Compound; System; Theory; Remark; Lowest segregation energy relative to an interstitial site in bulk CuAl2 (negative = favored) [eV]
interstitial F in the coincidence interface of θ-CuAl2(001), terminated by Al, with WC-type TaN(0001), terminated by N; one solute atom per 1.08 nm², matched at 3:15 surface cells, rotated by 15°, TaN strained by 0.1% and -3.7%; r2SCAN meta-GGA; "not checked against measurements; an idealized interface, with no sites tried inside the TaN; it's nearly two separate defects in one place"; -0.95